| compound | symmetry | method | computed band gap [eV] | experiment |
|---|---|---|---|---|
| pyrite-type ruthenium disulfide | - | evGW0 | 1.1 | band gap = 1.3 eV |
| Na₃LaO₃ (sodium lanthanum oxide) | P3̄1m | r²SCAN | 3.4 | - |